DFT results

Formula & Symmetry & Case & Functional & Remark & Result \\
\hline
Mg12Cd4Te15S & R3m & - & HSEsol & - & energy of formation -0.92 eV/atom \\
Bi1 S6 Y3 & #11 & - & r2SCAN+rVV10 & - & hole mass in the lightest direction 0.97 mₑ; hole mass in the heaviest direction 2.77 mₑ; distance from the holes' edge to the other spin's 0.00 eV; holes' distance to the next band at their edge 0.17 eV \\
Bi3 Pd2 Sr3 & #63 & (010) surface plane & r²SCAN & - & surface energy 0.45 J/m2 \\
LiCu2F5 & Cmcm & - & r²SCAN & - & energy of formation -2.12 eV/atom \\
Bi7Al8Mo(BO3)16 & C2 & - & r²SCAN & - & density 4.18 g/cm³; energy above competing phases 66 meV/atom; cohesive energy 6.02 eV/atom \\
Hf1 V1 W1 & #74 & (103) surface plane & r²SCAN & - & work function 3.85 eV \\
Be2 Hg1 Te3 & #9 & neutral point defect Va_{Te}, Te-rich & r2SCAN+rVV10 & - & defect formation energy 2.07 eV \\
Co2Ta4Se13 & C2/m & (40-1) surface, no spin & r2SCAN+rVV10 & - & work function 4.93 eV \\
Se6 Ta2 V1 & #12 & no spin & r2SCAN+rVV10 & - & energy of formation -0.88 eV/atom \\
iridarsenite (IrAs2) & - & (100) surface plane & r²SCAN & on (100), next to Ir & barrier to splitting adsorbed H2 in r2SCAN 0.02 eV; energy of H2's fragments side by side in r2SCAN -0.17 eV; transition-state energy for splitting H2 in r2SCAN -0.12 eV \\
Al7 O16 Sr6 & #220 & - & r²SCAN & - & bulk modulus 100 GPa \\
Mg2 Sb2 Sr1 & #164 & (0001) surface plane & r²SCAN & - & surface energy 0.56 J/m2 \\